Simulation summary

Task: estimate the GGA-PBEsol result for NaFeP [P4/nmm] (at 3 GPa).
Answer: average volume per atom 15 A^3/atom